Calculated properties

PBE+D3(BJ) predicts that trigonal MgCdPI (P3m1) (-0.5% biaxial strain in the (0001) plane) has a volume of 30 Å³/atom.